First-principles data

| Crystal | Symmetry | System | Method | Remark | Result | observed |
|---|---|---|---|---|---|---|
| GaMgRh | P31m, trigonal | - | GAM | - | electronic density of states near the Fermi level (within about 0.4 eV) 0.408 states/eV per atom | - |
| Mo3N4Zr3 | R32, rhombohedral | neutral N interstitial, vs. pure elements, 40 atoms/cell | MACE-MPA-0 (machine-learned potential) | - | E_f -0.98 eV | - |
| F6GaRb3 | P-1, triclinic | - | DD-r2SCANH | - | theoretical largest Eg near the Fermi energy 11.94 eV; theoretical E_LUMO − E_HOMO 11.94 eV | - |
| CaMo2O4 | Cmcm | neutral O interstitial, 42-atom cell | GGA-PBEsol | - | electronic density of states near the Fermi level (within about 0.4 eV) 0.286 states/eV per atom | - |
| La2O6PdSc | C2/m, monoclinic | F substituting for O (4-fold site), 1 of 18 replaced | r²SCAN | - | substitution energy -1.09 eV | - |
| NiGe4 | P4/nbm | (101) surface, 7.6 Å film | N12 | doubtful | electronic density of states near the Fermi level (within about 0.2 eV) 0.309 states/eV per atom | - |
| Ag2HfZr(110) surface | P4mm, tetragonal | film thickness 7.3 Å | r2SCAN+SOC | - | work function φ 4.18 eV | - |
| Ti4SnSiN2 | P-6m2 | C substituting for N, 1 in 8 | r2SCAN+SOC | - | substitution energy 1.32 eV | - |
| CLaMo2Si2 | P4/mmm, tetragonal | - | PBEsol+DMFT | - | largest long-lived d-shell local moment in the paramagnetic state 0.136 μ_B; maximum equal-time d-shell moment 1.725 μ_B; mass enhancement factor 1.099 | - |
| K2RuBr6 | C2/m | (110) surface, 11.7 Å film | GGA-PBEsol | - | electronic density of states near the Fermi level (within about 0.2 eV) 0.625 states/eV per atom; spin polarization ratio near the Fermi energy -99.85 %; maximum site-projected spin moment 1.333 μ_B | - |
| Ta4Ir | I4/m | (100) surface, 7.1 Å film | r²SCAN | - | theoretical E_gap 0.00 eV | - |
| Ir2Sc4Zn | C2/m, monoclinic | - | r²SCAN | - | average volume per atom 19.1 Å^3/atom | - |
| La2BiO2 | I4/mmm | Li substituting for Bi, 1 in 5 | GGA-PBEsol | - | substitution energy 1.28 eV | - |
| CdSe4SnZn | I-4, tetragonal | Sb substituting for Sn, 1 of 5 replaced | r²SCAN | - | theoretical largest Eg near the Fermi energy 0.729 eV; theoretical E_LUMO − E_HOMO 0.130 eV | - |
| MoS3Se5Ta2W | Cm, monoclinic | - | r2SCAN+D3(BJ) | - | formation enthalpy -0.92 eV/atom | - |
| Na3Sr3AsSb2 | P-62m | - | WC | - | electron band mass 0.12 m_e | - |
| CuInMg2S4(100) surface | I-42m, tetragonal | film thickness 8.4 Å | GGA-PBEsol | - | surface energy per unit area 1.14 J/m^2 | - |
| chalcopyrite As2GeZn | I-42d, tetragonal | Ta substituting for Ge, 6.25% Ta-doped | RS-DDH | - | theoretical largest Eg near the Fermi energy 0.488 eV; theoretical E_LUMO − E_HOMO 0.488 eV; net spin magnetic moment per cell 1 μ_B; maximum site-projected spin moment 0.447 μ_B | undoped As2GeZn (I-42d): band gap 1.15 eV |
| Pt2Si3 | P63/mmc, hexagonal | Rh substituting for Si (6-fold site), 16.7% Rh-doped | r²SCAN | - | electronic density of states near the Fermi level (within about 0.4 eV) 0.370 states/eV per atom | - |
| WCrB | Pnma | (100) surface, 8.8 Å film | rMGGAC | - | electronic density of states near the Fermi level (within about 0.2 eV) 0.639 states/eV per atom | - |
| OZn | F-43m, cubic | Hf substituting for Zn, 1 of 16 replaced | r²SCAN | - | lattice constant a 4.612 Å; average distance from the dopant site to its 4 nearest neighbors 1.969 Å; volume change per atom 3.960 % | - |
| BaSiZn(11-20) surface | P63/mmc, hexagonal | film thickness 6.4 Å | r²SCAN | - | electronic density of states near the Fermi level (within about 0.2 eV) 0.455 states/eV per atom | - |
| BFe2(100) surface | I4/mcm, tetragonal | film thickness 7.5 Å | r²SCAN | doubtful | work function φ 3.33 eV | BFe2 (I4/mcm): work function 3.3 eV |
| RhZnSb | F-43m | Bi substituting for Sb, 1 in 8 | MACE-MPA-0 (machine-learned potential) | - | substitution energy 0.47 eV | - |
| NiSi2 | Fm-3m | Sc substituting for Ni, 1 in 8 | r²SCAN | - | substitution energy 2.72 eV | - |
| C2NbTa | R-3m, rhombohedral | neutral C vacancy (next to 6 Nb), vs. pure elements, 32 atoms/cell | optB88-vdW | doubtful: it includes the strain energy of another functional's geometry | E_f 0.48 eV | - |
| FeCo5Pd | R3m | - | EAM (force field) | - | wavenumber of the lowest-lying optical phonon at the Brillouin zone centre (negative if imaginary) 49.41 cm^-1 | - |
| AsCu3S4 | P-43m, cubic | Ir substituting for Cu, 1 of 12 replaced | HSE | - | electronic density of states near the Fermi level (within about 0.4 eV) 0.176 states/eV per atom | - |
| Pb3S3Se2Sn2(100) surface | I4mm, tetragonal | film thickness 8.4 Å | HSE | - | theoretical smallest direct gap 1.464 eV | - |
| K2PRb(110) surface | Fm-3m, cubic | film thickness 11.2 Å | HISS | doubtful: it includes the strain energy of another functional's geometry | surface energy per unit area 0.28 J/m^2 | - |
| CCuNb2(11-20) surface | P63/mmc, hexagonal | film thickness 6.2 Å | r²SCAN | - | surface energy per unit area 2.25 J/m^2 | - |
| FeSc5(110) surface | C2/m, monoclinic | film thickness 12.2 Å | GGA-PBEsol | - | electronic density of states near the Fermi level (within about 0.2 eV) 1.462 states/eV per atom | - |